Within MACE-MPA-0 (machine-learned potential), HfZn8 [I4/mmm] is found to have an elastic constant C44 of 43.96 GPa and a Poisson's ratio (Hill average) of 0.329.
Within DFT-PBEsol, ZnGeWO6 [P-31c] is found to have an elastic constant C44 of 121.6 GPa, a highest zone-centre vibration of the computed cell of 850.4 cm⁻¹, a Poisson's ratio (Hill average) of 0.298, a longitudinal speed of sound in a polycrystal of 6.809 km/s, a transverse speed of sound in a polycrystal of 3.652 km/s and an elastic Debye temperature of 560.8 K.